Calculated properties

Task: estimate the DFT (r2SCAN) result for Sc2Au4ZnSn (R-3m).
Answer: absorption of a small sphere in water (400 to 700 nm) 20 μm²/μm³ and absorption of a small sphere in water (700 to 1350 nm) 4.1 μm²/μm³